Computed values

Crystal, Space group, Theory, Remark, Magnetic moment [μB/atom]
Bi2 Eu1 O4, R-3m, r2SCAN+rVV10, the magnetic order is undecided, 0.00
Cs1 I4 Mg1 Na1, I-4, r²SCAN, -, 0.00
Na1 O2 Sc1, P6_3/mmc, r²SCAN, -, 0.00
Ag1 Cs2 Cu1 O2, Imm2, r²SCAN, -, 0.00
strontium orthoplumbate, Pbam, r²SCAN, -, 0.00
Ge2 Si1 Sn1, I-42d, r²SCAN, -, 0.00
Mn1 O6 Pa2, C2/c, r²SCAN, the magnetic order is undecided, 0.00
Cs1 Li1 Pt1, P6_3/mmc, GGA-PBE, -, 0.00
InCr2O4, Fd-3m, r²SCAN, -, 0.95
BiInSe2, R-3m, r2SCAN+rVV10, -, 0.00
Ca1 Pb3 Se4, Pm-3m, r2SCAN+rVV10, -, 0.00
Ta5W2Os2, C2/m, GGA-PBE, -, 0.00
BaLaPt2, Fm-3m, GGA-PBE, -, 0.00
Li3MnNbO5, P-1, r2SCAN+U, -, 0.00
Ba1 Cu1 Fe1 S3, C222_1, r²SCAN, -, 0.00
Al2 Ca1 Sb1 Se4, P-3m1, r2SCAN+rVV10, -, 0.00
C2 Li2 Mg1 O6, R-3, HSE, -, 0.00
lithium chloride, P4_2/mnm, r²SCAN, -, 0.00
rhombohedral barium cerate, -, GGA-PBE, -, 0.00
In2 S1 Se1, R3m, r²SCAN, -, 0.00
H1 Mg1 O4 Sb1, Pm, r²SCAN, -, 0.00
O3 Th1 Zn1, Pnma, r²SCAN, -, 0.00
CsMn4As3, P4/mmm, r2SCAN+rVV10, -, 0.00
Zr2TiSe6, P-3m1, r2SCAN+D4, -, 0.00